C-type Sc2O3, atom: Sc with 6 O at 2.12 Å | r2SCAN ΔSCF (remark: such values missed their lab check) | ΔEB(Sc 2p) relative to the perfect-crystal Sc site average: 0.07 eV